At the r²SCAN level, cryolite-type Na₃NiF₆ shows a magnetic moment per atom of 0.30 μB/atom.

According to DFT-LDA, Mn₂SeTe (P4mm) has a magnetic moment per atom of 0.69 μB/atom.

At the PBE+U level, RuIr2VO8 (Cmm2) shows a magnetic moment per atom of 0.02 μB/atom.

At the PW91 level, Fe₄STe₃ (Amm2) shows a magnetic moment per atom of 0.87 μB/atom.

According to r2SCAN+rVV10, NbReS₄ (P-6m2) has a magnetic moment per atom of 0.06 μB/atom.

At the GGA-PBEsol level, ReSTe (P-6m2) shows a magnetic moment per atom of 0.07 μB/atom.

At the rev-vdW-DF2 level, WVMo₂S₈ (P-6m2) shows a magnetic moment per atom of 0.06 μB/atom.

At the r²SCAN level, K2MnCoF6 (P4/mmm) (+2.4% uniaxial strain along [100]) (remark: not the ground state) shows a magnetic moment per atom of 0.79 μB/atom.

According to r²SCAN, Ba₂NiO₃F (P4/nmm) has a magnetic moment per atom of 0.14 μB/atom.

At the revPBE level, CrTiCN (R3m) (+2% (0001) biaxial strain) (remark: not the ground state) shows a magnetic moment per atom of 0.50 μB/atom.

At the TPSS level, HfVO₄ (P4/mmm) shows a magnetic moment per atom of 0.17 μB/atom.

At the GGA-PBEsol level, a sheet of CrAsS4 (+0.75% biaxial strain in its plane) (remark: not the ground state; doubtful: the k-mesh, or the interpolation on it, may be too coarse) shows a magnetic moment per atom of 0.48 μB/atom.

At the SCAN level, Fe₂CS (Pmc2₁) shows a magnetic moment per atom of 0.23 μB/atom.

According to GGA-PBEsol, Mn3SeTe2 (Imm2) (on the lattice of Zn3SeTe2) has a magnetic moment per atom of 2.30 μB/atom.

At the GGA-PBEsol level, Sr2Fe2OS2F2 (I4/mmm) (spins ferromagnetic) shows a magnetic moment per atom of 0.87 μB/atom.

According to LDA (VWN), Mn₃AsC (Pm-3m) (remark: not the ground state) has a magnetic moment per atom of 0.53 μB/atom.

According to PBE+U, AgMn₃F₁₀ (Fddd) has a magnetic moment per atom of 0.86 μB/atom.

At the GGA-PBEsol level, FeCo₃B₄ (Pm) shows a magnetic moment per atom of 0.08 μB/atom.

At the GGA-PBE level, Co2Pd (P-3m1) (-2% biaxial strain in the (0001) plane) shows a magnetic moment per atom of 1.22 μB/atom.

At the r²SCAN level, CoNi₃Ag₂Sn₂ (Pm) shows a magnetic moment per atom of 0.29 μB/atom.

At the PW91 level, ScFeRh (Imma) shows a magnetic moment per atom of 0.75 μB/atom.

At the DFT-LDA level, PbBiFeTiO6 (Imm2) (-1.5% biaxial strain in the (100) plane) shows a magnetic moment per atom of 0.50 μB/atom.

At the PBE+U level, LiAgFeNi₃O₈ (R3m) shows a magnetic moment per atom of 0.43 μB/atom.

According to mBJ, MnZrO₃ (R-3) has a magnetic moment per atom of 0.00 μB/atom.